Computed values

Within r²SCAN+U, the (001) surface of Ti3O5 (trititanium pentaoxide) (C2/m) (outermost layer O, subsurface Ti) is found to have an outward shift δz of outer O atoms with respect to mid-slab of -0.05 Å.

Fluorine on the oxygen site (F_O) in brannerite-type zinc metavanadate (4i site at (0.35, 0, 0.89)) was studied in r²SCAN with HSE06 band edges, where its trap level Et − Ev (0/+) equals 2.37 eV and its trap depth Ec − Et (0/+) equals 1.45 eV.

Within r2SCAN, the RuPSe(010) surface (P2_1/c) (outermost layer PSe, subsurface Ru) is found to have an outward shift δz of outer Se atoms with respect to mid-slab of 0.07 Å and an outward shift δz of outer P atoms with respect to mid-slab of -0.14 Å.

Mg3CoCl8 (R-3m) was studied in r²SCAN+U+rVV10, where its lattice strain on going from bulk to free-standing monolayer equals 0.0 %, its bulk interlayer spacing equals 5.82 Å and its shortest interlayer contact distance d_min equals 3.71 Å.